r2SCAN predicts that the (10-1) surface of Zn2Sn2AsP3 (space group C2) has a surface energy σ of 0.87 J/m2. r2SCAN gives the (10-12) Sr3AlN3 surface (space group P63/m) a surface energy σ of 0.77 J/m2. r2SCAN gives the (1 1 0) La12Ni6Ga surface (space group Im-3) (ISPIN = 1) a surface energy σ of 0.85 J/m2. r2SCAN gives the (112) surface of Li2B2S5 (space group Cmcm) a surface energy σ of 0.18 J/m2. r2SCAN+rVV10 predicts that the (11-23) CdAl4Sb4S surface (space group R3m) (remark: may be polar) has a surface energy σ of 0.80 J/m2. PBEsol predicts that the (20-21) Nb4AlC2 surface (space group P63/mmc) has a surface energy σ of 2.69 J/m2. r2SCAN+rVV10 predicts that the (100) surface of olivine-type Cd2GeO4 (space group Pnma) has a surface energy σ of 1.00 J/m2. r2SCAN predicts that the (1 0 0) Fe13Rh3 surface (space group P4/mmm) has a surface energy σ of 2.56 J/m2. r2SCAN gives the (1 1 0) silicon dioxide surface (space group C2/m) a surface energy σ of 1.13 J/m2. Experimentally, SiO2 (amorphous) has a mean surface energy of 0.27 J/m² (surface enthalpy). r2SCAN predicts that the (0 2 1) ZrRuZn4 surface (space group Cmcm) (remark: perhaps lowered by a distortion) has a surface energy σ of 1.25 J/m2. r2SCAN+rVV10 gives the (1 0 1) NdPtAl3 surface (space group I4mm) a surface energy σ of 1.73 J/m2. PBEsol predicts that the (01-18) surface of Y4GeS3 (space group R-3m) has a surface energy σ of 0.72 J/m2.